compound, space group, system, method, remark, result
Ca2SeS, P4/mmm, at 300 K, DFT-r2SCAN, -, median heat-carrier MFP 34 nm; median vg (heat carriers) 2.8 km/s; median phonon lifetime (heat-carrying modes) 13 ps
magnesium sesquicarbide, C2/m, -, r²SCAN + spin-orbit coupling, -, "intrinsic charge-carrier density (ni, 900 K) 1.4e+15 per cm³"
BaRhSbO6, P312, -, r²SCAN and HSE06, signs depend on the cell's orientation, d14 coefficient 3.5 pC/N; d22 coefficient -3.1 pC/N
GeO, Pca21, -, r²SCAN+rVV10, -, mean on-site interatomic force constant (IFC) for Ge 206 N/m; mean on-site interatomic force constant (IFC) for O 184 N/m
Lu6RuO12, R-3, for T = 300 K, DFT-r2SCAN, -, frequency below which phonons contribute 50% of κL in 100 nm grains 56 cm⁻¹; frequency below which phonons contribute 90% of κL in 100 nm grains 311 cm⁻¹
Na3LiP2O7, C2221, holes in the valence band, r²SCAN + spin-orbit coupling, "The holes are so heavy that they may hop rather than move in bands, which the calculation assumes", thermoelectric power (TEP) at room temperature with doping of 1e+18 per cubic centimetre 744 μV/K; thermoelectric power (TEP) at room temperature with doping of 1e+19 per cubic centimetre 546 μV/K; thermoelectric power (TEP) at room temperature with doping of 1e+20 per cubic centimetre 349 μV/K; thermoelectric power (TEP) at room temperature with doping of 1e+21 per cubic centimetre 165 μV/K
Be3(PO4)2·2H2O, C2/c, -, DFT-r2SCAN, -, average phonon frequency of the Be atoms 672 cm⁻¹; average phonon frequency of the H atoms 1682 cm⁻¹; average phonon frequency of the P atoms 659 cm⁻¹; average phonon frequency of the O atoms 530 cm⁻¹
BaPt, P63/mmc, -, DFT-r2SCAN, -, temperature coefficient of resistance (TCR) at room temperature 0.34 % per K; resistivity ρ at T = 77 K 6.4 μΩ-cm; 8 nm wire resistivity at room temperature along the best of three axes 61 μΩ-cm; current-weighted MFP at room temperature 19 nm; Drude relaxation time at room temperature 32 fs; electronic thermal conductivity κe at room temperature estimated using the Wiedemann-Franz law 26 W/mK
Mg2BN2Br, C2/c, -, DFT-r2SCAN, -, conduction-band Fröhlich electron–phonon coupling constant 1.98; polaron binding energy E_pol (electron) 87 meV; polaron effective mass m*p (electron) 0.51 m₀; hole Fröhlich coupling constant 4.74; binding energy of the hole polaron 218 meV; average energy of the polar longitudinal-optic modes 43 meV
MnB2O4, P21/c, -, r²SCAN+U, -, convex hull distance ΔE_hull 20 meV per atom; crystal density 4.00 g/cm³
Cs2La2PaSe6, C2/m, for T = 300 K, r²SCAN+rVV10, -, median heat-carrier MFP 14 nm; median vg (heat carriers) 1.5 km/s; median phonon lifetime (heat-carrying modes) 10 ps
lithium azide, C2/m, -, DFT-r2SCAN, -, optical permittivity ε_opt 2.76; ionic dielectric constant ε_ion 6.40; n 1.66; refractive index anisotropy (Δn) 0.532; reflectance R (hν < Eg) 0.062; optical polarizability 3.78 Å³ per formula unit
Hf3Ni4Bi2Sb2, I-42m, -, DFT-r2SCAN, without LO-TO splitting, maximum zone-center phonon frequency (no LO-TO splitting) 226 cm⁻¹
Zn2GaSbO6, R3, for T = 300 K, DFT-r2SCAN, -, median heat-carrier MFP 58 nm; median vg (heat carriers) 3.6 km/s; median phonon lifetime (heat-carrying modes) 13 ps
La2Te4O11, C2/c, -, DFT-r2SCAN, -, maximum phonon wavenumber 813 cm⁻¹; frequency of the highest longitudinal optical (LO) mode at the Γ point 813 cm⁻¹; ⟨ωph⟩ 313 cm⁻¹; Debye temperature from the mean lattice vibrational frequency 600 K; maximum phonon gap 142 cm⁻¹; zero-point energy 58.1 meV per atom
OsAl2, I4/mmm, at 600 K, DFT-r2SCAN, -, frequency below which phonons contribute 50% of κL in 100 nm grains 119 cm⁻¹; frequency below which phonons contribute 90% of κL in 100 nm grains 339 cm⁻¹